First-principles data

[WC] As4 Fe3 Li4 Mn1 O16 in Pm (remark: not the ground state; doubtful: it includes the strain energy of another functional's geometry): formation energy = -1.40 eV/atom
[DFT (PBEsol)] palladium, (10-10)-oriented film, approx. thickness 9 Å, Pt instead of the outermost Pd: mean distance to the nearest neighbour = 2.659 Å, height between the outermost atoms = 6.978 Å, distance from a replaced site to the nearest atom of the rest of the film = 2.712 Å
[DFT (PBEsol)] wurtzite SiGe in P63mc, (10-10) surface, 10.1 Å film, hydrogen-capped: electron affinity = 3.63 eV
[TPSS] Mg2 S1 Se1 in P3m1, As atom occupying a S lattice site (site 1 of 2), 1 in every 8 substituted: computed widest gap near the Fermi level = 2.032 eV, computed gap between filled and empty levels = 0.132 eV
[PBE+D3(BJ)] C1 Ge1 Si2 in P3m1, P atom occupying a C lattice site, 1 in every 9 substituted (remark: doubtful: it includes the strain energy of another functional's geometry): substitution energy = -1.11 eV
[r2SCAN meta-GGA] YScPb in I4/mmm: density of states within about 0.2 eV of the Fermi level = 1.177 states/eV per atom
[DFT (PBEsol)] titanium aluminide, (110)-oriented film, ~8 Å slab cut parallel to the {100} planes of the cubic parent structure: density of states within about 0.2 eV of the Fermi level = 1.116 states/eV per atom
[DFT (PBE)] Al4 N2 P1 Sb1 in Pm, neutral Al-site vacancy (site 1 of 4), periodic cell with 32 atoms: mean outward shift of the defect site's first shell of neighbours = 0.243 Å, largest shift of a host atom = 0.358 Å
[DFT (PBE)] Fe1 S4 Ti2 in C2/m, (001) face, 5.1 Å slab (remark: doubtful): density of states within about 0.2 eV of the Fermi level = 0.682 states/eV per atom
[DFT (PBEsol)] gallium selenide in P6_3/mmc, (10-10) face, 13.1 Å slab: density of states within about 0.2 eV of the Fermi level = 0.353 states/eV per atom
[DFT (PBEsol)] Li1 O4 Ti2 in Imm2, (010) face, 4.0 Å slab: density of states within about 0.2 eV of the Fermi level = 0.465 states/eV per atom
[DFT-LDA] CdHgSSe in P3m1, (11-20) surface, 8.5 Å film: computed smallest direct gap = 1.350 eV
[HSE06 hybrid DFT] MgZnO2 in P3m1, La substituting for Mg (site 2 of 2), 25% La (remark: doubtful): computed widest gap near the Fermi level = 1.551 eV, net spin moment of the cell = 0.932 μB, largest spin moment on one atom = 0.437 μB [experimental value: Mg0.5Zn0.5O (alloy): band gap 4.5 eV (film)]
[DFT (PBE)] Ag1 Au1 Ni1 Pd1 in Cm, Cu atom occupying a Pd lattice site, 25% Cu doping: lattice constant a = 9.373 Å, lattice constant b = 2.816 Å, lattice constant c = 4.750 Å, mean distance from the doped site to its 12 nearest neighbours = 2.758 Å, change in volume per atom = -1.483 %
[DFT-LDA] Al1 Ga3 N4 in Pm-3m (remark: doubtful): mean electronic relative permittivity = 7.429, long-wavelength refractive index (mean over directions) = 2.726
[DFT (PBE)] Ge2PBr, Li substituting for Ge (3-fold site) in a sheet, 6.25% Li: work function = 5.47 eV